Simulation summary

Crystal, Space group, Case, Method, Result
lanthanum bismuth fluoride LaBiF6, "Amm2, orthorhombic", -, r²SCAN+rVV10, formation energy per atom -3.59 eV/atom
Ba3Fe2O6, Cmce, -, r²SCAN+U, net spin moment 0.00 μB/atom
FeAlTiO5, Cmc21, -, r2SCAN, modulus of elasticity in shear 86 GPa; Young's modulus (Y) 225 GPa
cubic MoBaO3, -, "double counting: following, bands: pbesol, kelvin: 600", PBEsol+DMFT at 600 K with no U on the anions, magnetic-ion contribution to the states at the poorer edge of the DMFT gap (0 if there is no gap or a wide band sets it) 0.00 %